{"formula": "CuAu-ordered Ga₂AsSb", "case": "+3% biaxial strain in the (001) plane", "xc": "DFT (PBEsol)", "lowest optical phonon at the zone centre (negative if imaginary) [cm⁻¹]": 60.36}
{"formula": "NaBaInP₂", "sg": "P4̄m2", "xc": "MS2", "calculated band gap [eV]": 0.00}
{"formula": "NiO", "case": "sheet, +2.4% uniaxial strain in its plane, at right angles to a shortest lattice vector", "xc": "RPBE", "density of states within about 0.2 eV of the Fermi level [states/eV per atom]": 0.646, "spin polarisation near the Fermi level [%]": -51.39, "largest spin moment on one atom [μB]": 1.038, "energy relative to the unstrained cell [meV/atom]": 5.175, "uniaxial stress, positive in tension [N/m]": 1.815}
{"formula": "RuIr₂Si₆", "sg": "I4/mmm", "xc": "PET-OMat-S (machine-learned potential)", "shear modulus (Hill average) [GPa]": 46.07, "Young's modulus (Hill average) [GPa]": 127.3, "elastic constant C11 [GPa]": 252.5, "elastic constant C12 [GPa]": 129.1, "elastic constant C13 [GPa]": 154.5, "elastic constant C33 [GPa]": 232.5}
{"formula": "Sc₂InGaN₄", "sg": "P3m1", "xc": "B3LYP", "calculated band gap [eV]": 2.75}
{"formula": "Cd6S3SeTe2", "sg": "P3m1", "xc": "Stillinger-Weber (force field)", "remark": "without LO-TO splitting", "highest zone-center phonon [cm-1]": 361}
{"formula": "Ga₇P₄Sb₃", "sg": "Cm", "case": "Cm order with 52% unlike pairs", "xc": "DFT (PBE)", "lattice constant a [Å]": 13.62, "lattice constant b [Å]": 4.109, "lattice constant c [Å]": 12.26, "density [g/cm³]": 4.752, "mean distance to the nearest neighbour [Å]": 2.445, "β of the conventional cell [°]": 95.78}
{"formula": "Ge₃Ga₂Te₆", "sg": "R3m", "xc": "DFT-LDA", "formation energy [eV/atom]": -0.15}